DFT results

Al3 Pd2 Y1 in P6/mmm, no. 191 by phonons alone in r2SCAN, at 300 K → electron MFP at 300 K from r²SCAN 10.7 nm
H6 Mg2 Ru1 in Fm-3m, no. 225 by HSE06 → calculated lowest direct bandgap 4.53 eV
mixed-valence perovskite CsAuCl3 by r2SCAN+rVV10 with independent particles and HSE06's gap, where absorption reaches 1 per μm (remark: by direct transitions alone, 0.04 eV above the indirect gap) → optical absorption edge taken at α = 1 μm⁻¹ 1.03 eV
Rb3As2Cl9 in P-3m1 by r2SCAN+rVV10 → highest zone-centre vibrational wavenumber excluding the longitudinal-optical (LO) shift 328 1/cm, phonon frequency ω of the strongest Raman-active mode with 120 < ω < 400 cm⁻¹ 265 1/cm, Raman efficiency of the most intense line between 120 and 400 cm⁻¹ 1419.3 10⁻⁹ per cm and steradian, combined scattering efficiency of all Raman peaks from 120 to 400 cm⁻¹ (longitudinal optical phonons omitted) 3070.8 10⁻⁹ per cm and steradian, area of the most intense Raman band in the 120–400 cm⁻¹ range as a percentage of the full-spectrum area 37 %
Br1 F4 Fe1 Tl2 in P4/mmm, no. 123 by r2SCAN → cell volume per atom 19.5 Å³ per atom
Ni3In2Se2 shandite by r2SCAN → E_form -0.36 eV per atom
C1 Ga1 Y3 in Pm-3m, no. 221 by r2SCAN+rVV10 → cell volume per atom 22.7 Å³ per atom
Ca1 La1 Si4 in I-4m2, no. 119 by isotropic Eliashberg theory in PBEsol → isotropic Eliashberg T_c 1.0 K
MgBr2O4 in P21/c by HSE06 → calculated band gap 3.43 eV
K2 P2 Pt1 in Cmcm, no. 63 by HSE06 → calculated band gap 2.02 eV
Na3NbO4 in I-43m by r2SCAN (remark: without LO-TO splitting) → top zone-centre optical mode 786 1/cm
Ba1 S3 Tl4 in I4/mcm, no. 140 by r2SCAN, averaged at 300 K → average hole effective mass 0.30 m_e
Au1 Na3 Te2 in Ibam, no. 72 by G0W0 with spin-orbit coupling → calculated band gap 3.47 eV
Hg2IBr in I4mm by rev-vdW-DF2 → magnetic moment per atom 0.00 μB/atom
Mg6Ga2Sn in P-62m by r2SCAN → E_form -0.11 eV per atom
Au3 K3 Sb2 in R-3m, no. 166 by derived from G₀W₀@r2SCAN (with r2SCAN's spin-orbit coupling added) → calculated distance of the quasiparticle gap (G₀W₀ with SOC) from 0.8 eV 0.48 eV
La2 O7 Ti2 in Cmc2_1, no. 36 by r2SCAN → highest zone-centre vibrational wavenumber excluding the longitudinal-optical (LO) shift 816 1/cm, phonon frequency ω of the strongest Raman-active mode with 120 < ω < 400 cm⁻¹ 226 1/cm, Raman efficiency of the most intense line between 120 and 400 cm⁻¹ 360.2 10⁻⁹ per cm and steradian, combined scattering efficiency of all Raman peaks from 120 to 400 cm⁻¹ (longitudinal optical phonons omitted) 1773.2 10⁻⁹ per cm and steradian, area of the most intense Raman band in the 120–400 cm⁻¹ range as a percentage of the full-spectrum area 11 %
Sr2ZnTeO6 in C2/m by HSE06 → E_form -2.05 eV per atom
Be1 Na2 Si1 Te4 in I-42m, no. 121 by r2SCAN+rVV10 → calculated band gap 0.88 eV
Mo2 Ti3 Zn1 in P-3m1, no. 164 by phonons alone in PBEsol, at 300 K → electron mean free path at 300 K 2.9 nm
Al1 H4 Na1 in I4_1/a, no. 88, temperature: 300 by r2SCAN → maximum directional lattice thermal conductivity at 300 K from the Boltzmann transport equation with r2SCAN 3.06 W/m-K, isotopically pure average lattice thermal conductivity at 300 K (r2SCAN, BTE) 2.85 W/m-K, four-phonon contribution to the total scattering rate of heat-carrying phonons at 300 K (BTE, r2SCAN) 21 %, thermal-conductivity-weighted median phonon mean free path at 300 K from r2SCAN BTE calculations 6.1 nm, phononic thermal conductivity κ_ph parallel to the crystallographic a axis at 300 K from the BTE at the r2SCAN level 3.06 W/m-K, b-axis lattice thermal conductivity at 300 K from the Boltzmann transport equation with r2SCAN 3.06 W/m-K
Co1 Ge1 in Pnma, no. 62 by r2SCAN → largest atomic magnetic moment 1.02 μ_B, magnetic polarization J 0.00 T, energy advantage of parallel spin alignment over the best alternative arrangement -54.6 meV per magnetic atom
As2 Si2 Te1 in Imm2, no. 44 by HSE06 → magnetic moment per atom 0.00 μB/atom
O4 Sn1 W1 in P2/c, no. 13 by an independent-particle absorption spectrum (r2SCAN, shifted to HSE06's gap) → birefringence at 589 nm 0.271, RI at 589 nm 2.32, calculated offset of the absorption edge above E_g 0.07 eV